1. monoclinic ZrO2 (P21/c), Ga on Zr's site next to Sc on Zr's site: r²SCAN (remark: the host may rearrange around Ga_Zr–Sc_Zr(0)) binding energy of the complex for Ga_Zr× + Sc_Zr× ⇌ (Ga_Zr–Sc_Zr)× (> 0 is attractive) 1.11 eV
2. pyrochlore lutetium dititanate, (100) facet, outermost layer a half layer of Lu₂Ti₂, subsurface O, from the bulk band edges: r²SCAN ionization potential (IP) 3.2 eV
3. Cu2In2SiS6 (Cc), (20-1) surface, ending in half a plane of S over S: r²SCAN E_vac − EF 5.7 eV
4. 10H-carborundum (P3m1, no. 156), (101̄0) facet, outermost layer SiC (out of Si₃C₃), subsurface Si₃C₃ and, on the other side, outermost layer Si₂C₂ (out of Si₃C₃), subsurface Si₄C₄: r²SCAN average surface energy 3.47 J/m², half the trace of the mean surface stress tensor (tensile positive) -0.4 N/m [experimental value: SiC (hexagonal, P63mc): mean surface energy = 3 J/m²]
5. Al17O21N3 (P1), self-trapped hole: r²SCAN trapping energy 1.18 eV, energy level above the valence band maximum 2.59 eV, lattice distortion energy 1.41 eV
6. fergusonite LuNbO4 (C2/c), Cl on O's site, site 8f at 0.17 0.29 0.66: r²SCAN with HSE06 band edges (remark: further charges may be stable) number of unpaired electrons in the +1 charge state 0.00, number of unpaired electrons in the 0 charge state 1, number of unpaired electrons in the -1 charge state 0.00
7. RhGeTe₃ (R3̄, no. 148): r²SCAN+rVV10 dNN(Ge–Ge) 2.38 Å, Ge–Te nearest-neighbor distance 2.61 Å, Rh–Te nearest-neighbor distance 2.68 Å
8. ordered WSe₀.₅S₁.₅ (Pm, no. 6), selenium vacancy: r²SCAN+rVV10 with HSE06 band edges PL FWHM (300 K, hole capture, initial charge -1) 0.17 eV
9. low clinoenstatite magnesium metasilicate, (110) facet, outermost layer 2 O, subsurface 2 Mg: r²SCAN surface energy σ 1.1 J/m²
10. GaMnY₃S₇ (P6₃, no. 173), (112̄0) facet, outermost layer Y, subsurface YS₂: r²SCAN vertical relaxation of surface yttrium (negative towards the centre of the slab) -0.48 Å
11. Be₂Na₄K₂O₅ (P4₂/mnm, no. 136), lithium replacing beryllium, growth conditions most conducive to defect formation: r²SCAN with HSE06 band edges (remark: further charges may be stable) defect formation energy ΔHD,q (q = +1, EF = EV) 1.29 eV, defect formation energy ΔHD,q (q = 0, EF = EV) 0.44 eV, defect formation energy ΔHD,q (q = -1, EF = EV) 2.27 eV
12. Gd6MoO12 (R-3), (21-34) surface, ending in GdO2 over Gd4MoO8: r²SCAN Gd magnetic moment (topmost sites, within atomic spheres) 6.80 μB
13. K₂Cs (P6₃/mmc, no. 194), (0001) facet, outermost layer a half layer of K, subsurface Cs: r²SCAN E_vac − EF 2.0 eV
14. diarsenic triselenide (P1̄, no. 2), antisite arsenic on the selenium sublattice, Wyckoff position 2i (0.23, 0.38, 0.24): r²SCAN+rVV10 with HSE06 band edges emission linewidth at room temperature for electron capture by the 0 charge state 0.27 eV
15. ordered Hf₀.₇₅Zr₀.₂₅O₂ (I4̄2m, no. 121): r²SCAN V/N 11 Å³ per atom
16. BaTe₂O₆ (Cmcm, no. 63), barium vacancy: r²SCAN with HSE06 band edges (remark: further charges may be stable) number of unpaired electrons in the +2 charge state 0.00, number of unpaired electrons in the +1 charge state 1, number of unpaired electrons in the 0 charge state 0.00, number of unpaired electrons in the -1 charge state 1, number of unpaired electrons in the -2 charge state 0.00